Simulation summary

Within PET-MAD-S 1.6 (machine-learned potential), BaSrPb2O6 [Imm2] (+4.5% shear strain between [100] and [010]) is found to have a strain energy Es of 3.954 meV per atom and a tangential stress of 1.884 GPa.